Q: What does GGA-PBEsol give for MgV2S6 [C2/m, No. 12] ((001)-plane biaxial strain: +1.5%)?
A: The strain energy E_s is 1.830 meV/atom and the direction-averaged in-plane stress σ_ip (positive for tension) is 0.868 GPa.

Task: estimate the r²SCAN result for Mg3HgS3Te [Pmm2, No. 25].
Answer: V/N 25.7 Å³ per atom